At the PBEsol level, the (010) surface of MgIn₂Sb (magnesium indium antimonide) (space group Cm) (6.2 Å thick layer) shows an electronic DOS in a window of about ±0.2 eV centered on the Fermi energy of 0.358 states/eV per atom.

At the PBEsol level, a (001) surface slab of aluminum arsenide (~8 Å thick, outermost Al replaced by Ga) shows an electronic DOS in a window of about ±0.2 eV centered on the Fermi energy of 0.442 states/eV per atom.

According to PBE, hexagonal close-packed nickel(10-10) (8.6 Å thick layer) has an electronic DOS in a window of about ±0.2 eV centered on the Fermi energy of 1.845 states/eV per atom, a spin polarization near the Fermi level of -81.27 % and a maximum site-projected spin moment of 0.756 μ_B.

According to PBEsol, the (10-10) surface of CoFe intermetallic (space group R-3m) (3.6 Å thick layer) (remark: doubtful) has an electronic DOS in a window of about ±0.2 eV centered on the Fermi energy of 1.211 states/eV per atom.

According to r2SCAN+D3(BJ), a two-dimensional (2D) nanosheet of 2H-tantalum disulfide (space group P6₃/mmc) (4L) has an electronic DOS in a window of about ±0.2 eV centered on the Fermi energy of 0.759 states/eV per atom.

At the PW91 level, a (010) surface slab of titanium monosilicide (~8 Å thick, outermost Ti replaced by Nb) shows an electronic DOS in a window of about ±0.2 eV centered on the Fermi energy of 0.787 states/eV per atom.

According to PBEsol, C54 titanium disilicide(100) (space group Fddd) (7.2 Å thick layer) has an electronic DOS in a window of about ±0.2 eV centered on the Fermi energy of 0.635 states/eV per atom.

According to r2SCAN, α-titanium monoxide(100) (space group C2/m) (5.3 Å thick layer) has an electronic DOS in a window of about ±0.2 eV centered on the Fermi energy of 0.570 states/eV per atom.

At the r2SCAN+rVV10 level, GeSiTi (space group C2/c) shows an electronic DOS in a window of about ±0.2 eV centered on the Fermi energy of 0.331 states/eV per atom.

At the PBE level, RuPt₄ intermetallic (space group Immm) shows an electronic DOS in a window of about ±0.2 eV centered on the Fermi energy of 1.289 states/eV per atom.

At the PBE level, CSi₃(11-20) (space group R3m) (5.0 Å thick layer) shows an electronic DOS in a window of about ±0.2 eV centered on the Fermi energy of 0.360 states/eV per atom.

At the PBEsol level, the (10-11) surface of RhCo intermetallic (space group R-3m) (6.7 Å thick layer) shows an electronic DOS in a window of about ±0.2 eV centered on the Fermi energy of 1.498 states/eV per atom, a spin polarization near the Fermi level of -18.30 % and a maximum site-projected spin moment of 1.799 μ_B.

According to PBEsol, the (010) surface of InSn intermetallic (space group C2/m) (8.2 Å thick layer) (remark: doubtful: the k-mesh, or the interpolation on it, may be too coarse) has an electronic DOS in a window of about ±0.2 eV centered on the Fermi energy of 0.584 states/eV per atom.

At the WC level, the (100) surface of TiTaGe2Si2 (space group C2) (6.4 Å film) shows an electronic DOS in a window of about ±0.2 eV centered on the Fermi energy of 0.553 states/eV per atom.

According to PBEsol, the (110) surface of AgPbSn (space group Fmmm) (7.4 Å film) (remark: doubtful: the k-mesh, or the interpolation on it, may be too coarse) has an electronic DOS in a window of about ±0.2 eV centered on the Fermi energy of 0.550 states/eV per atom.

At the PBE level, the (100) surface of LaRu₂Si₂ (lanthanum ruthenium silicide) (space group I4/mmm) (8.4 Å thick layer) shows an electronic DOS in a window of about ±0.2 eV centered on the Fermi energy of 0.743 states/eV per atom.

According to PBE, a (110) surface slab of NiFe intermetallic (thickness ≈ 9 Å, indexed as {100} in the underlying cubic cell, Mn substituted for the outermost Fe) has an electronic DOS in a window of about ±0.2 eV centered on the Fermi energy of 0.883 states/eV per atom, a spin polarization near the Fermi level of -48.19 % and a maximum site-projected spin moment of 3.712 μ_B.

According to PBE, a (11-20) surface slab of MgBi intermetallic (thickness ≈ 9 Å) has an electronic DOS in a window of about ±0.2 eV centered on the Fermi energy of 0.355 states/eV per atom.

According to RPBE, ordered Hf₀.₅Ti₀.₅Si(100) (space group Pmn2₁) (3.7 Å thick layer) has an electronic DOS in a window of about ±0.2 eV centered on the Fermi energy of 0.676 states/eV per atom.

At the optB86b-vdW level, B19 IrW(001) (19.4 Å thick layer) shows an electronic DOS in a window of about ±0.2 eV centered on the Fermi energy of 0.765 states/eV per atom.

According to optB88-vdW, the (010) surface of La2PtAu (space group Amm2) (5.9 Å film) has an electronic DOS in a window of about ±0.2 eV centered on the Fermi energy of 0.815 states/eV per atom.

At the PBEsol level, a (0001) surface slab of Ir₂Ni intermetallic (t_film ≈ 13 Å, surface ∥ parent {111}_cubic) shows an electronic DOS in a window of about ±0.2 eV centered on the Fermi energy of 1.448 states/eV per atom, a spin polarization near the Fermi level of -14.02 % and a maximum site-projected spin moment of 0.441 μ_B.

At the PBEsol level, the (100) surface of VCo₃ intermetallic (space group I4/mmm) (6.9 Å thick layer) (remark: doubtful) shows an electronic DOS in a window of about ±0.2 eV centered on the Fermi energy of 1.298 states/eV per atom, a spin polarization near the Fermi level of -39.37 % and a maximum site-projected spin moment of 1.552 μ_B.

At the rev-vdW-DF2 level, CuSnO₂ (copper tin oxide) (space group P4mm) shows an electronic DOS in a window of about ±0.2 eV centered on the Fermi energy of 0.454 states/eV per atom and a mean Fermi speed of 3.276 10⁵ m/s.